DFT results

[Cd(C2H4NO2)(OH)(H2O)4] in water, octahedral, singlet, ligand bound by 1 amine N; ligand, in any protonation state: glycinate
functional: B3LYP-D4/C-PCM with no outer waters
distance from the Cd center to the coordinated amine nitrogen: 2.294 angstrom
cadmium–hydroxide bond length: 2.141 angstrom
distance from Cd to the nearest coordinated water oxygen: 2.455 angstrom
longest Cd–OH2 bond length: 2.495 angstrom